| Compound | Space group | Case | Theory | Isotropic part of the surface stress tensor (positive for tension) [N/m] |
|---|---|---|---|---|
| (114)-oriented Ca$_{2}$Pt$_{4}$P$_{3}$ surface | I$\bar{4}$m2, tetragonal | terminated by Pt over P | DFT (r2SCAN) | 1.0 |
| (10$\bar{1}$)-oriented Ca$_{5}$SnTe$_{6}$ surface | C2/m, monoclinic | terminated by Ca$_{5}$SnTe$_{6}$ over Ca$_{5}$SnTe$_{6}$ | r2SCAN+rVV10 | 0.6 |